First-principles data

Q: What does MS-PBEl give for cubic Cd3SnSe4 [No. 221]?
A: The volume per atom is 24.1 Å3/atom.